Simulation summary

When the recoil ejection of HfF from the surface of initially bare monoclinic HfO2(-111), then modified (O replaced by 2 F: 5.3 per nm²) (kick along the outward normal to the group HfF as a whole, which has 3 Hf-O and 4 Hf-F bonds to the surface and whose Hf lies 1.86 Å below the highest atom, 1.31 nm² cell at 0 K) is calculated with r²SCAN molecular dynamics (remark: not checked against measurements; may be off, as the trajectory didn't conserve energy well), the estimated outward translational kinetic energy of emitted HfF₃O far from the surface, given a recoil of 20.54 eV is 1.65 eV.

We ran ωB97X-D3(BJ) on gaseous FeI2(CO)3⁺ (doublet, rearranged, cation of: tricarbonyldiiodoiron) (remark: a ground state's spin is unsure; lacks the spin-orbit correction) and found that its d_min(Fe–I) is 2.514 Å and its d_min(Fe–C) is 1.869 Å.

We ran r²SCAN + SOC on Ca3Pb (Pm-3m) (r2SCAN structure) (remark: its Fermi surface is small, so slight doping could change this greatly; it has a gap, or nearly one, in some functional, so may be no metal; the lattice has imaginary phonons at 295 K in one or more functionals) and found that its vF (Fermi-surface average) is 3.56 ×10⁵ m/s.

When an ordered monolayer of the phosphonic acid C8H19O3P (R-PO(OH)2 → RPO3H* + ½ H2, R = octyl) on adsorbate-free W(110) surface (molecular coverage 4.72 nm⁻², 1 per periodic cell) is calculated with optB88-vdW on rev-vdW-DF2 geometries (remark: not checked against measurements), the grafting energy per molecule from the vapour onto the ungrafted surface (favourable when negative) is -3.78 eV.

When an O atom (neighbours Zn at 1.98 Å (which has 4 O), Zn at 2.00 Å (5 O), In at 2.07 Å (5 O), In at 2.29 Å (4 O); 2.69 Å from the defect) at interstitial H (charge -1; as H on metal; nearest metals In at 1.8 Å, In at 2.9 Å, Zn at 3.3 Å, In at 3.4 Å and Zn at 3.5 Å) in low-density non-crystalline InGaZnO₄ (mass density 5.24 g/cm³) is calculated with LAK ΔSCF on r²SCAN geometries (remark: not checked against measurements; a learned potential made the glass; usually not the lowest form at this charge; without the cell's charged background, about 0.2 eV higher per unit of positive charge), the O 1s BE shift vs. mean O BE of the defect-free film is -0.52 eV.

We ran optB88-vdW//r²SCAN+rVV10 on the reaction O-H* + MoCl5 → O-MoCl4* + HCl at a full inhibitor layer of 3-hexyne (bound by hexyne + H* → C6H11*; 2.7 per nm²), less one molecule per cell, on a-TiO₂ with an OH site density of 4.1 sites/nm² (cell footprint 1.46 nm²) (remark: not checked against measurements; one patch of a glass that a learned potential made) and found that its ΔEr for forming the adsorbed products from the non-interacting reactants is -0.91 eV.

We ran transition-state theory on r²SCAN+rVV10 on the reaction O-H* + Si(OH)(OtBu)3 → O-Si(OtBu)3* + H2O (Si(OH)(OtBu)3 = tris(tert-butoxy)(hydroxy)silane) on amorphous SiO2 with 4.1 OH per nm² (1.45 nm² cell, gas at 10 Pa) (remark: this method missed its lab check on sticking probabilities; one patch of a glass that a learned potential made; the slab has a lower form; with estimated vibrations) and found that its log₁₀ of the net reaction rate per surface site (s⁻¹) at 150 °C, side reactions ignored is -6.1, its log₁₀ of the net reaction rate per surface site (s⁻¹) at 250 °C, side reactions ignored is -4.2, its log₁₀ of the net reaction rate per surface site (s⁻¹) at 350 °C, side reactions ignored is -4.0 and its log₁₀ of the net reaction rate per surface site (s⁻¹) at 450 °C, side reactions ignored is -3.9.

We ran PBE0-D3(BJ)/SMD//B3LYP-D4 on the aqueous InCl₂(H₂O)-PH₂ + HCl reaction (In–P cleavage, InP cluster model) (3 additional explicit water molecules, 1 M preassociated etchant, incoming ligand binds to the metal first) (remark: this method missed its lab check; includes the metal's uptake of water; the metal may hold too few waters) and found that its Gibbs free energy of the reactant complex relative to the separated reactants at 25 °C is 11.9 kJ/mol, its free energy of the In–Cl bond-forming transition state TS1 relative to the isolated reactants at 25 °C is 23.2 kJ/mol, its Gibbs free energy of the first intermediate (bond intact, new non-water ligand on the metal) relative to the separated reactants at 25 °C is -22.3 kJ/mol, its TS2 free energy referenced to the free reactants (H-transfer step, T = 25 °C) is 19.3 kJ/mol, its free energy of intermediate 2, with the bond unbroken and a new non-aqua ligand on the metal centre, relative to the isolated reactants at 25 °C is -15.4 kJ/mol and its free energy of the third transition state (In-P bond breaking) with respect to the isolated reactants at 25 °C is 4.0 kJ/mol.

When the reaction chain-C6* → CCCCC* + C* on Al-terminated Al3Ta(110) (chain-C6: a chain of bare carbon atoms) is calculated with rev-vdW-DF2 (remark: not checked against measurements), the reaction energy E_rxn, non-interacting separate adsorbates is 0.79 eV.

We ran r²SCAN on a molybdenum interstitial in w-AlN (remark: the guest may have taken a host atom's site) and found that its QTAIM charge of the Mo atom with the defect in the +5 charge state is 2.07 e and its QTAIM charge of the Mo atom with the defect in the +4 charge state is 1.75 e.

When B adatom on the Mo(110) surface with an initial B areal density of 23.2 nm⁻² (1.12 nm² of surface per periodic cell) is calculated with optB88-vdW//rev-vdW-DF2 (remark: the same calculation in rev-vdW-DF2 missed its lab check on clean surfaces), the formation energy ΔEf with respect to gaseous BH₃ and H₂ is -1.61 eV and the weakening of adsorption relative to the clean surface (positive if weaker) is -0.76 eV.

When the gas-phase dissociative ionization e⁻ + Sb(OEt)2 → Sb(OEt) + OEt⁺ (rearranged) + 2 e⁻ is calculated with B2GP-PLYP-D3(BJ)//ωB97X-D3(BJ) (remark: not checked against measurements), the reaction threshold energy from thermochemistry at 0 K is 9.15 eV.

When an O atom (neighbours Zn at 1.90 Å (which has 4 O), Zn at 1.96 Å (4 O), In at 2.18 Å (5 O), In at 2.44 Å (6 O); 1.56 Å from the defect) at an O vacancy (charge +2; the missing O was bonded to 3 In and 2 Zn; nearest metals In at 2.0 Å, In at 2.4 Å, Zn at 2.5 Å, Zn at 2.7 Å and In at 2.7 Å) in amorphous In-Zn-O with In:Zn = 1:1 is calculated with HSE06 ΔSCF on r²SCAN geometries (remark: not checked against measurements; a learned potential made the glass; without the cell's charged background, about 0.2 eV higher per unit of positive charge), the O 1s BE shift vs. mean O BE of the defect-free film is 0.19 eV.

We ran CCSD(T)//ωB97X-D3(BJ) on SO₂⁻ formation by electron attachment to gas-phase SO₃ with loss of a neutral oxygen atom (remark: not checked against measurements) and found that its reaction threshold energy from thermochemistry at 0 K is 2.32 eV.

When gaseous RuO2(OH)2 (name: dihydroxodioxoruthenium) is calculated with ωB97M-V without VV10//ωB97X-D3(BJ) (remark: not checked against measurements), the isotropic static electronic polarizability is 7.94 Å^3.

When N on O's site in amorphous In-Ga-Zn oxide (In:Ga:Zn = 2:3:1) (at an O site originally bonded to Ga at 1.84 Å, Ga at 1.85 Å, In at 2.16 Å) is calculated with HSE06 (relaxed in HSE06) (remark: a learned potential made the glass; not checked against measurements, and a related check on crystals missed; one site in one model), the effective correlation energy U_eff is 0.89 eV.

We ran HSE06 on a zinc interstitial in zinc-blende AlAs (remark: a further charge may be stable; a lower state may be missing; this method missed its lab check) and found that its highest stable defect charge state is 2 e and its lowest stable net charge is 0.00 e.

We ran optB88-vdW//rev-vdW-DF2 on the surface reaction CH₃C(O)₂CHC(CH₂)O* + O* ⟶ CH₃C(O)₂CHC(CH)O* + OH* on the Ru(101̄5) slab (remark: the same calculation in rev-vdW-DF2 missed its lab check) and found that its ETS − EIS, with the reactants adsorbed separately as the initial state is 1.91 eV.

When the gas-phase reaction Ti(NMe2)3(dmp) → Ti(NMe2)3 + dmp (dmp: 3-dimethylaminopropyl) is calculated with ωB97M-V//PBE0-D3(BJ) (remark: not checked against measurements; unsure, as CCSD(T) disagrees), the BDE_298 is 267.8 kJ/mol, the reaction free energy at 298 K and 1 bar is 196 kJ/mol, the reaction free energy at 500 K and 1 bar is 148 kJ/mol and the reaction free energy at 700 K and 1 bar is 101 kJ/mol.

When CaRhIn (Pnma) (r2SCAN cell and atomic positions, with c > a > b) is calculated with PBEsol, the vF (Fermi-surface average) is 5.59 ×10⁵ m/s.

When Y-doped wurtzite GaN with Y on 8.33% of cation sites ((0001) film, εxx = εyy = +1%, single SQS cell (Ga₄₄Y₄N₄₈)) is calculated with r²SCAN+rVV10, the CN_eff(Ga) is 4.0, the average first-shell bond length of Ga is 1.961 Å, the CN_eff(Y) is 4.0, the average first-shell bond length of Y is 2.212 Å, the CN_eff(N) is 3.9 and the average first-shell bond length of N is 1.970 Å.

We ran PBEsol on phosphorus at the coincidence-lattice interface between Ru(0001) and the Si-terminated (111) face of cubic 3C-SiC (solute coverage 1 atom per 0.76 nm², 4:3 coincidence cell, 30° rotation, SiC strained 1.4% and 1.4%) (remark: not checked against measurements; an idealized interface, with no sites tried inside the SiC) and found that its solute segregation energy to the lowest-energy site from a substitutional site in bulk Ru (negative if bound) is -0.74 eV.

We ran LAK on Y₃WB₇ (Cmcm) (r2SCAN-relaxed structure, a < c < b) and found that its ballistic conductance per unit area across the (001) plane is 0.0900 ×10¹⁵ S/m², its ballistic conductance per unit area across the (100) plane is 0.122 ×10¹⁵ S/m², its ballistic conductance per unit area across the (010) plane is 0.0917 ×10¹⁵ S/m², its ballistic conductance per unit area across the (110) plane is 0.122 ×10¹⁵ S/m², its ballistic conductance per unit area across the (101) plane is 0.120 ×10¹⁵ S/m² and its ballistic conductance per unit area across the (011) plane is 0.0929 ×10¹⁵ S/m².

We ran HSE06 on oxygen-site nitrogen complexed with an oxygen vacancy in β-Ga₂O₃ (C2/m) (0 charge state, S = 1/2, on a 3-fold coordinated O site (mean O–Ga distance 1.91 Å) and a 4-fold one (mean O–Ga distance 2.01 Å), near-Cs symmetry) (remark: this charge is never the stable one) and found that its net spin magnetization summed over all Ga sites is 0.65 electrons, its net spin magnetization summed over all N sites is 0.03 electrons and its net spin magnetization summed over all O sites is 0.33 electrons.